Computed values

compound	system	functional	remark	S 2p core-level shift with respect to S_O in the 0 charge state [eV]
low quartz (silica)	N_O-S_O pair, charge -1, atom: S with 2 Si at 2.05 to 2.14 Å, part of the defect	PBEsol ΔSCF on r2SCAN geometries	such values missed their lab check, which had only other elements	-1.32